| crystal | space group | system | method | remark | average electron effective mass [m0] |
|---|---|---|---|---|---|
| Ca2HgI4 | R-3m | sheet, 2 layers | HSE06 | - | 0.52 |
| Mg3 S1 Se2 | Cc | - | PBEsol | - | 0.20 |
| Li2SrAsH | Cmcm | - | vdW-DF-cx | - | 0.74 |
| Ca7 O4 Pb1 Po4 | I-42m | - | LDA | - | 0.37 |
| Lu2 Nb1 O8 V1 | C2 | - | r2SCAN | doubtful | 2.94 |
| Be2 Hg1 S6 Zn3 | C2 | - | LDA | - | 0.21 |
| Ba8 Hg3 O12 Zn1 | P1 | - | PBEsol | - | 0.55 |
| Bi2 Cl2 S1 Se1 | Pmc2_1 | - | r2SCAN+D3(BJ) | - | 0.59 |
| Hg2Zn3Se5 | Imm2 | - | r2SCAN | - | 0.06 |
| NbSe2Cl2 | P-1 | - | rev-vdW-DF2 | - | 1.22 |
| Bi1 Br1 Mg1 S2 | C2/m | - | HISS | - | 0.42 |
| GaS | C2/m | - | r2SCAN+D3(BJ) | - | 0.32 |
| As1 Cd1 P1 Sr2 | Cmc2_1 | - | BEEF-vdW | - | 0.14 |
| Cu2ZnSiSe2Te2 | Fmm2 | - | r2SCAN | - | 0.23 |
| O3 Sr1 | Aea2 | - | r2SCAN | - | 1.26 |
| O2 Sr1 Tl2 | R-3m | - | vdW-DF3-opt2 | - | 0.25 |